Computed values

amorphous InGaO_x (In/Ga = 2/1), O atom (bonded to 3 In and 1 Ga; 3.23 Å from the defect) at an O vacancy holding two H (charge 0; as two H on metals; the missing O was bonded to 2 In and 1 Ga; nearest metals Ga at 1.9 Å, In at 2.0 Å, In at 2.1 Å, In at 3.4 Å and In at 3.8 Å)
functional: HSE06 on r²SCAN geometries
remark: such values missed their lab check; a learned potential made the glass; the structure isn't a minimum in HSE06; includes a lasting rearrangement of the glass
C_Q (e²qQ/h) of ¹⁷O: 1.45 MHz

amorphous Ga-Zn oxide (Ga:Zn = 5:1), O atom (bonded to 2 Ga and 1 Zn; 3.79 Å from the defect) at interstitial H (charge -1; as a hydroxyl; nearest metals Ga at 2.4 Å, Ga at 2.5 Å, Zn at 2.8 Å, Ga at 2.9 Å and Ga at 3.0 Å)
functional: LAK on r²SCAN geometries
remark: such values missed their lab check; a learned potential made the glass; metals trap two of the electrons; includes a lasting rearrangement of the glass
C_Q (e²qQ/h) of ¹⁷O: 5.49 MHz

a-InGaZnO (In:Ga:Zn = 3:2:1), O atom (bonded to 2 In, 1 Ga and 1 Zn; 3.41 Å from the defect) at interstitial H (charge +1; as a hydroxyl; nearest metals Ga at 2.4 Å, In at 2.6 Å, Ga at 2.7 Å, Ga at 3.1 Å and Ga at 3.2 Å)
functional: LAK on r²SCAN geometries
remark: such values missed their lab check; a learned potential made the glass; includes a lasting rearrangement of the glass
C_Q (e²qQ/h) of ¹⁷O: -0.64 MHz

amorphous InGaO_x (In/Ga = 1/2), O atom (bonded to 1 In and 2 Ga; 3.48 Å from the defect) at an O vacancy (charge +2; the missing O was bonded to 2 In and 1 Ga; nearest metals Ga at 2.0 Å, In at 2.1 Å, In at 2.5 Å, In at 3.0 Å and In at 3.2 Å)
functional: LAK on r²SCAN geometries
remark: such values missed their lab check; a learned potential made the glass
C_Q (e²qQ/h) of ¹⁷O: 5.71 MHz